HSE06 hybrid DFT predicts that a 2D sheet of Ga$_{3}$P$_{3}$H$_{2}$ (R3m, #160) (2-layer slab) (remark: doubtful) has a conduction band minimum below the vacuum level of 1.8 eV.